Computed values

At the r²SCAN on r²SCAN+rVV10 geometries level, a surface Si atom (bonded to 3 Si, and to C of the adsorbate; 0.4 Å below the adsorbate-free surface's top heavy atom; one of 2 alike) beside intact adsorbed CH2 on unpassivated silicon (100) in the p(2×2) tilted-dimer structure (surface concentration Γ = 0.85 nm⁻²) shows a Bader atomic charge q(Si) in the electronic ground state of 0.46 e, a Bader charge on core-ionised Si, counting the hole's positive charge of -0.66 e and a full span of initial-state Si 2p3/2 XPS shifts within the set of like atoms (highest − lowest) of 0.22 eV.

According to r²SCAN, Sn on Si's site next to interstitial H in α-quartz SiO2 (P3221) (charge +1) has a Bader partial charge q on one silicon atom lying 4.0 Å from the defect center of 3.22 e.